Computed values

Compound, System, Method, Remark, Result
GaN (space group P63mc) doped with 2.7×10²¹ cm⁻³ Mg (6.25% of the Ga sublattice), "periodic array of neutral dopants, at the undoped r2SCAN lattice, no spin-orbit coupling", TASK on r2SCAN geometries, the same calculation in HSE06 missed its lab check, optical effective mass along c of the undoped host in the rigid-band approximation at the same hole concentration 1.37 m₀; optical effective mass perpendicular to the c axis of the undoped host in the rigid-band approximation at the same hole concentration 1.39 m₀
hydrogen-free silicon oxycarbide glass with 9 atomic percent carbon (simulated as Si₄₂C₁₀O₆₄), "reaction Si-O + H2O → Si-OH + H-O of one molecule with one Si-O bond, at one 1.63 Å bond picked as typical, with the attacked Si bonded to 3 O and 1 C, and the leaving O to 2 Si at an angle of 139° to the bond", transition-state theory on r2SCAN+rVV10, "not checked against measurements; the glass is a bond-switching model; other bonds change too; the highest of 3 saddles; rough, as the saddle's unstable mode wasn't resolved; no tunnelling or back reaction", log10(r/s⁻¹) for the per-bond rate r at 400 °C and an equilibrium gas pressure of 1 bar -10.7; log10(r/s⁻¹) for the per-bond rate r at 900 °C and an equilibrium gas pressure of 1 bar -4.2